Computed values

compound & space group & system & theory & result \\
\hline
Ti4Si3Ge & Fmmm & - & optB88-vdW & density of states within about 0.4 eV of the Fermi level 0.621 states/eV per atom \\
CN4Ti5 & I4/m & Mn(Ti) center (next to 2 C and 4 N), 20% Mn & DFT-PBE & density of states within about 0.4 eV of the Fermi level 0.486 states/eV per atom; spin polarisation near the Fermi level 13.43 %; net spin moment of the cell 3.133 μB; largest spin moment on one atom 2.996 μB \\